Compound  Space group  Case  Functional  Energy of formation [eV]
Ca₃Pd₆Bi₅  No. 71  neutral vacant Bi site (Vac_Bi), Bi-rich  r2SCAN  1.50
KAu3In4  P4/mmm  neutral Au vacancy, Au-rich  r2SCAN  0.95